Calculated properties

Calculations on TiCrH [Amm2] with GGA-PBEsol yield an average DOS within approximately ±0.2 eV of the Fermi level of 0.769 states/eV per atom, a mean Fermi speed of 3.470 10⁵ m/s, a shear modulus (VRH average) of 73.35 GPa, a modulus of elasticity (Hill average) of 193.7 GPa, a Hill-averaged Poisson ratio of 0.320 and a polycrystalline P-wave velocity of 6.955 km/s. With rev-vdW-DF2, we obtain for a thin (010)-oriented layer of Co1 Cu1 Si2 (film thickness ~11 Å, plane indexed on the ordered lattice, Au replacing the outermost Cu atoms) an average DOS within approximately ±0.2 eV of the Fermi level of 0.534 states/eV per atom. Calculations on the (100) monoclinic Cr1 Fe4 surface [C2/m] (5.7 Å thick film) with GGA-PBEsol yield an average DOS within approximately ±0.2 eV of the Fermi level of 1.176 states/eV per atom, a spin polarization near E_F of -26.70 % and a maximum site-projected spin moment of 2.471 Bohr magnetons. Calculations on the (11-20) hexagonal Cd1 Pt2 Sn1 surface [P-6m2] (6.2 Å thick film) with r²SCAN (remark: doubtful) yield an average DOS within approximately ±0.2 eV of the Fermi level of 0.388 states/eV per atom. With RPBE, we obtain for a (010) film of WMoSi4 (about 8 Å thick ({001} on the underlying tetragonal axes), with Al for the outermost Si) (remark: doubtful) an average DOS within approximately ±0.2 eV of the Fermi level of 0.718 states/eV per atom. Calculations on the (11-20) rhombohedral C1 Hf1 N1 Ti1 surface [R3m] (4.7 Å thick film) with GGA-PBEsol yield an average DOS within approximately ±0.2 eV of the Fermi level of 0.366 states/eV per atom. Calculations on the (10-10) trigonal Fe1 Mn1 Te2 surface [P-3m1] (14.4 Å thick film) with LDA yield an average DOS within approximately ±0.2 eV of the Fermi level of 0.842 states/eV per atom, a spin polarization near E_F of -13.58 % and a maximum site-projected spin moment of 3.521 Bohr magnetons. Calculations on orthorhombic Pb1 Sn1 [Pmma] with PBE+SOC yield an average DOS within approximately ±0.2 eV of the Fermi level of 0.139 states/eV per atom. Calculations on a thin (010)-oriented layer of Au1 Pt1 Sn8 (film thickness ~12 Å, plane indexed on the ordered lattice, Ge replacing the outermost Sn atoms) with r2SCAN+rVV10+SOC (remark: doubtful) yield an average DOS within approximately ±0.2 eV of the Fermi level of 0.321 states/eV per atom. With r²SCAN, we obtain for the (001) surface of Ta6Mo [C2/m] (21.7 Å film) an average DOS within approximately ±0.2 eV of the Fermi level of 1.016 states/eV per atom. Calculations on the (100) monoclinic Cu2 I1 N1 surface [C2] (7.0 Å thick film) with RPBE yield an average DOS within approximately ±0.2 eV of the Fermi level of 0.630 states/eV per atom. Calculations on the (010) orthorhombic C1 Hf4 N1 surface [Cmmm] (15.2 Å thick film) with LDA yield an average DOS within approximately ±0.2 eV of the Fermi level of 0.643 states/eV per atom. Calculations on the (11-20) rhombohedral Si2 Ta1 Ti1 surface [R-3m] (3.6 Å thick film) with r²SCAN yield an average DOS within approximately ±0.2 eV of the Fermi level of 0.531 states/eV per atom. Calculations on monoclinic Pd1 Si2 Ti1 [P21/m] with LDA yield an average DOS within approximately ±0.2 eV of the Fermi level of 0.337 states/eV per atom. With r²SCAN, we obtain for the (111) L12 MnPt3 surface [Pm-3m] (9.1 Å thick film) an average DOS within approximately ±0.2 eV of the Fermi level of 0.867 states/eV per atom, a spin polarization near E_F of -10.54 % and a maximum site-projected spin moment of 4.264 Bohr magnetons. Calculations on the (010) monoclinic copper(II) fluoride surface (4.6 Å thick film) with GGA-PBE (remark: doubtful) yield an average DOS within approximately ±0.2 eV of the Fermi level of 1.222 states/eV per atom. With r2SCAN+rVV10, we obtain for rhombohedral In1 Sb1 Te3 [R3m] (remark: doubtful) an average DOS within approximately ±0.2 eV of the Fermi level of 0.111 states/eV per atom. With r²SCAN, we obtain for the (10-10) hcp copper surface (6.6 Å thick film) an average DOS within approximately ±0.2 eV of the Fermi level of 0.350 states/eV per atom. Calculations on the (11-20) rhombohedral As1 I1 Sn2 surface [R-3m] (6.4 Å thick film) with GGA-PBE yield an average DOS within approximately ±0.2 eV of the Fermi level of 0.353 states/eV per atom. With LDA, we obtain for monoclinic Pd1 S6 Ta2 [C2/m] an average DOS within approximately ±0.2 eV of the Fermi level of 0.145 states/eV per atom. Calculations on B19 TiPd [Pmma] with GGA-PBE yield an average DOS within approximately ±0.2 eV of the Fermi level of 1.219 states/eV per atom and a mean Fermi speed of 2.825 10⁵ m/s. With LDA, we obtain for the (100) orthorhombic O4 Ru1 Ta1 surface [Cmmm] (9.6 Å thick film) an average DOS within approximately ±0.2 eV of the Fermi level of 0.762 states/eV per atom. With GGA-PBE, we obtain for the (11-20) trigonal Hf1 N4 Nb2 Ta1 surface [P3m1] (6.0 Å thick film) an average DOS within approximately ±0.2 eV of the Fermi level of 0.599 states/eV per atom. Calculations on orthorhombic nickel germanide with LDA yield an average DOS within approximately ±0.2 eV of the Fermi level of 0.277 states/eV per atom. Calculations on the (100) tetragonal Hg2 Mg1 surface [I4/mmm] (3.9 Å thick film) with GGA-PBEsol (remark: doubtful) yield an average DOS within approximately ±0.2 eV of the Fermi level of 0.412 states/eV per atom. Calculations on Ge [Ia-3] with PBEsol+D3(BJ) yield an average DOS within approximately ±0.2 eV of the Fermi level of 0.182 states/eV per atom. With GGA-PBEsol, we obtain for the (10-11) rhombohedral Pt1 Te1 surface [R-3m] (6.8 Å thick film) an average DOS within approximately ±0.2 eV of the Fermi level of 0.453 states/eV per atom. Calculations on the (11-20) surface plane of hexagonal tantalum monosulfide (TaS) [P-6m2] (4.9 Å thick film) with BLYP (remark: doubtful) yield an average DOS within approximately ±0.2 eV of the Fermi level of 0.169 states/eV per atom. Calculations on the (100) surface plane of orthorhombic dicobalt carbide (Co2C) [Pnnm] (8.6 Å thick film) with r²SCAN yield an average DOS within approximately ±0.2 eV of the Fermi level of 0.631 states/eV per atom, a spin polarization near E_F of -48.35 % and a maximum site-projected spin moment of 1.293 Bohr magnetons. With GGA-PBEsol, we obtain for a thin (100)-oriented layer of ordered Hf0.5Zr0.5Si (~11 Å thick, indexed on the ordered crystal's axes) an average DOS within approximately ±0.2 eV of the Fermi level of 0.538 states/eV per atom. With GGA-PBE, we obtain for the (100) tetragonal Ga2 Zr3 surface [P4/mbm] (10.9 Å thick film) an average DOS within approximately ±0.2 eV of the Fermi level of 1.246 states/eV per atom. With GGA-PBE, we obtain for the (110) tetragonal Mo2 Ta1 W2 surface [I4/mmm] (9.0 Å thick film) an average DOS within approximately ±0.2 eV of the Fermi level of 0.751 states/eV per atom.